Simulation summary

compound	space group	theory	computed smallest direct gap [eV]
ordered Sc₀.₆In₀.₄N	#12	GW (G0W0 from r2SCAN)	2.633